Simulation summary

Formula	Symmetry	System	Method	Remark	Result
Sn₂In₅	No. 12	(0 0 1) face, slab thickness = 22.1 Å	HSE06	doubtful: it includes the strain energy of another functional's geometry	surface energy per unit area 0.4 J m⁻²
AgAu₃Cs₄	No. 25	neutral cesium vacancy (next to 7 Au), calculated in a cell of 32 atoms	r2SCAN	-	average nearest-neighbor outward relaxation at the defect site 0.128 Å; largest atomic shift in the host crystal 0.386 Å
BiPdCa	No. 216	(1 1 0) face, slab thickness = 9.5 Å	MS-PBEl	doubtful: it includes the strain energy of another functional's geometry	surface energy per unit area 0.7 J m⁻²
VWAsP	Pmn21	(010) surface, 5.7 Å film	HSE06	-	computed energy gap 0.0 eV
SrYPt2P2	P-3m1	(11-20) surface, 8.2 Å film	HSE06	-	computed energy gap 0.0 eV
Bi₂Pb₂S₃Po₂	No. 164	neutral sulfur vacancy (next to 3 Bi and 3 Pb), 36-atom supercell, elemental reference states	r2SCAN	doubtful: it includes the strain energy of another functional's geometry	formation enthalpy 2.2 eV
Zn₂MgS₃	No. 36	-	PBEsol	-	cell volume per atom 20 Å3/atom
VZrNb₂B₃	No. 8	-	r2SCAN-L	-	cell volume per atom 14 Å3/atom
Au₂YMg₂	No. 139	(1 0 0) face, slab thickness = 8.1 Å	PBEsol	-	WF 3.7 eV
AlPt₂ScCa	No. 119	-	PBEsol	-	ΔHf -1.0 eV atom⁻¹
Ca4NBiSe	Cmcm	neutral Bi-on-Se antisite, 28-atom cell, from the pure elements	r2SCAN	-	formation enthalpy 2.5 eV
Zn₂Hg₂CdSe₅	No. 44	(0 1 0) face, slab thickness = 6.3 Å	PBEsol	-	ionization potential (IP) 5.3 eV
Pd3Pb2Se2	R-3m	neutral Se vacancy, 28-atom cell, from the pure elements	PBEsol	-	formation enthalpy 2.1 eV
AgPt₄	No. 12	(0 0 1) face, slab thickness = 17.9 Å	LDA	-	computed energy gap 0.0 eV
GaCuAuSc	No. 216	(1 1 0) face, slab thickness = 4.5 Å	PBEsol	-	WF 4.0 eV
GeS₂	No. 43	(0 1 0) face, slab thickness = 9.4 Å	TPSS	-	ionization potential (IP) 6.3 eV